gas-phase conversion of Al(CH₃)₂F to Al(CH₃)F₂ via protonolysis by HF with release of CH₄ / CCSD(T)//ωB97X-D3(BJ) (remark: the same calculation in ωB97M-V missed its lab check on activation energies) / activation enthalpy at 298 K relative to the separated reactants on the singlet surface: -20.5 kJ mol⁻¹
Ta(N(CH₃)₂)5 + CH₃ → Ta(CH₃NCH₂)(N(CH₃)₂)4 + CH₄ (gas-phase abstraction) / ωB97M-V//ωB97X-D3(BJ) (remark: this method missed its lab check on activation energies) / enthalpy barrier at 298 K with respect to the free reactants on the doublet potential energy surface: 31.5 kJ mol⁻¹
homogeneous gas-phase silylation step SiF₄ + SiHCl₃ → SiCl₃SiF₃ + HF / r²SCAN-D4//ωB97X-D3(BJ) (remark: not checked against measurements) / activation enthalpy at 298 K relative to the separated reactants on the singlet surface: 286.4 kJ mol⁻¹
the gas-phase insertion TaH3Cp2 + SiCl2 → TaH2(SiHCl2)Cp2 / PBE0-D3(BJ)//ωB97X-D3(BJ) (remark: the same calculation in ωB97M-V missed its lab check on activation energies) / activation enthalpy at 298 K relative to the separated reactants on the singlet surface: -68.3 kJ mol⁻¹
ligand-exchange pathway from SnH₃Cl + SiH₄ to SnH₄ + SiH₃Cl in the gas phase / CCSD(T)//ωB97X-D3(BJ) (remark: not checked against measurements; its basis overbinds saddles with such heavy atoms, so the barrier is probably too low) / activation enthalpy at 298 K relative to the separated reactants on the singlet surface: 159.0 kJ mol⁻¹
gas-phase conversion of Al(CH₃)₂Cl to Al(CH₃)(OOH)Cl via protonolysis by H₂O₂ with release of CH₄ / PBE0-D3(BJ)//ωB97X-D3(BJ) (remark: the same calculation in ωB97M-V missed its lab check on activation energies) / activation enthalpy at 298 K relative to the separated reactants on the singlet surface: -11.4 kJ mol⁻¹
gas-phase oxidative addition WCp2 + H2S → WHCp2(SH) / ωB97M-V//ωB97X-D3(BJ) (remark: this method missed its lab check on activation energies; part of the path wasn't followed, so the barrier may be higher; strong spin-orbit coupling is left out) / activation enthalpy at 298 K relative to the separated reactants on the triplet surface: 37.7 kJ mol⁻¹
the gas-phase ligand exchange WOF4 + SiH2Cl2 → WH(O)F3 + SiHCl2F / CCSD(T)//ωB97X-D3(BJ) (ωB97X-V for some structures) (remark: not checked against measurements; its basis overbinds saddles with such heavy atoms, so the barrier is probably too low) / activation enthalpy at 298 K relative to the separated reactants on the singlet surface: 71.4 kJ mol⁻¹